Computed values

* gallium-doped Al₀.₇₅Sc₀.₂₅N, hexagonal BN-like polymorph with planarity enforced, 25% cation-site doping, relaxed lattice parameters and positions (zero stress), one Al₂₄Sc₁₂Ga₁₂N₄₈ SQS, no configurational averaging: HSE06 on r2SCAN+rVV10 geometries (remark: not checked against measurements) VBM relative to wurtzite, aligned at the anions 1.18 eV, conduction band edge position relative to the wurtzite conduction band edge, aligned at the anions -0.23 eV